DFT results

KGaGe (space group P6₃/mmc, #194) (element: K) was studied in r²SCAN+rVV10, harmonic, where its root-mean-square displacement of K along one axis at 298 K by r2SCAN equals 0.140 Å.